DFT results

dissociation of adsorbed HCHO into HCO* and H* on Ir(111) bearing 1.9 hexafluoroacetylacetonate per nm², 1.61 nm² cell, hfac: hexafluoroacetylacetonate by RPBE//rev-vdW-DF2 (remark: the saddle is mainly another motion than the bond's breaking) => forward activation barrier from the adsorbed reactant 0.59 eV, reverse barrier height, E_b,rev, from products at infinite separation on the surface 1.20 eV
reaction Rh(hfac)(CO)2* → Rh(hfac)(CO)* + CO* on Rh(111) precovered with 2.5 CH3 per nm², 1.57 nm² cell, hfac: hexafluoroacetylacetonate by RPBE//rev-vdW-DF2 (remark: the search may have missed a lower arrangement of the layer) => forward activation barrier from the adsorbed reactant 0.10 eV, E_a,app (from the gas-phase reactant) -0.33 eV, transition-state destabilization relative to the clean surface, both energies referenced to the gas (positive = less stable) -0.19 eV
CH3CH2I* → CH2CH2I* + H* on Ru(0001) precovered with 9.8 O/nm², surface cell area 1.02 nm² by rev-vdW-DF2 (remark: this method missed its lab check on clean surfaces' barriers; the barrier may be too high, as the path starts above the reactants' lowest state) => forward activation barrier from the adsorbed reactant 1.23 eV, reverse barrier height, E_b,rev, from products at infinite separation on the surface 0.54 eV